Computed values

Na2CuAs (Cmcm, #63), +2% axial strain along [001] at fixed cross-section by r2SCAN meta-GGA => strain energy per atom 1.651 meV per atom, stress along the uniaxial loading direction (positive for tension) 1.237 GPa
Mg2NbPd3 (P4/mmm), +2% biaxial strain in the (100) plane, other dimensions held by HSE06 hybrid DFT (remark: doubtful) => strain energy per atom 10.35 meV per atom
rock-salt NaBr, +1.12% shear deformation between [110] and [001] by r2SCAN+D3(BJ)-ATM => strain energy per atom 0.111 meV per atom, shear stress 0.124 GPa
Cs2KRbAu4Se4 (Imm2), -1% uniaxial strain along [100] by MACE-MPA-0 (machine-learned potential) (remark: doubtful: it relaxed to a cell whose proportions differ from the given one's by over 8%) => strain energy per atom 0.440 meV per atom, stress along the uniaxial loading direction (positive for tension) -0.380 GPa
MgZn3S2Se2 (R3m, #160), +1% axial strain along [0001] at fixed cross-section by DFT-LDA => strain energy per atom 0.889 meV per atom, stress along the uniaxial loading direction (positive for tension) 1.345 GPa
Cu2Ga2STe3 (C2, #5), +5.4% shear deformation between [100] and [010] by DFT (PBEsol) => strain energy per atom 8.929 meV per atom, shear stress 2.171 GPa
layered LiCoO2, +3.6% axial strain along [1-100] at fixed cross-section by SCAN+rVV10 => strain energy per atom 12.40 meV per atom, stress along the uniaxial loading direction (positive for tension) 14.24 GPa
TiSi4C5 (I-4, #82), (001) biaxial strain, ε = +1.2% by revTPSS => strain energy per atom 2.786 meV per atom, average in-plane normal stress (+ tensile, − compressive) 3.612 GPa
MgO, +0.8% [110] uniaxial strain by PET-OMAD-S (machine-learned potential) => strain energy per atom 0.578 meV per atom, stress along the uniaxial loading direction (positive for tension) 2.456 GPa
Al2NP (Pmc2_1, #26), -4.5% [010] uniaxial strain by WC => strain energy per atom 14.82 meV per atom, stress along the uniaxial loading direction (positive for tension) -6.875 GPa
In4As2NP (Cm, #8), +2% [001] uniaxial strain by r2SCAN meta-GGA => strain energy per atom 2.393 meV per atom, stress along the uniaxial loading direction (positive for tension) 1.605 GPa
rock-salt YN, +3% axial strain along [001] at fixed cross-section by DFT (PBEsol) => strain energy per atom 12.08 meV per atom, stress along the uniaxial loading direction (positive for tension) 8.724 GPa
Cs2RbMg3H9 (R-3m), -3% uniaxial strain along [11-20] by SevenNet-0 (machine-learned potential) => strain energy per atom 1.442 meV per atom, stress along the uniaxial loading direction (positive for tension) -1.020 GPa
TiNiGe (Pnma), +2% uniaxial strain along [010], other dimensions held by MACE-MPA-0 (machine-learned potential) => strain energy per atom 3.885 meV per atom, stress along the uniaxial loading direction (positive for tension) 4.339 GPa
alpha-Bi2SeO5 (Aem2), +1.6% biaxial strain in the (100) plane, other dimensions held by rVV10 => strain energy per atom 3.389 meV per atom, average in-plane normal stress (+ tensile, − compressive) 1.971 GPa
rhombohedral ZnIn2S4, (0001) biaxial strain, ε = +1.5% by DFT-LDA => strain energy per atom 3.524 meV per atom, average in-plane normal stress (+ tensile, − compressive) 1.657 GPa